When CoLa₂MnSi₆ (Amm2) ((001) in-plane biaxial strain of -2.25%, no out-of-plane cell relaxation) is calculated with r2SCAN+SOC, the calculated band gap is 0.00 eV.
We ran HSE12 on ordered Ti₀.₅Hf₀.₅S₀.₅Se₁.₅ (P3m1) (under 0.5 GPa pressure) (remark: doubtful) and found that its calculated band gap is 0.64 eV.
We ran DFT-HSE06 on TiCo3Ga4 (P4/mmm) (on the lattice of MnCo3Ga4) and found that its calculated band gap is 0.00 eV.
We ran mBEEF on AlFe₃Si₂ (P4/mmm) and found that its calculated band gap is 0.00 eV.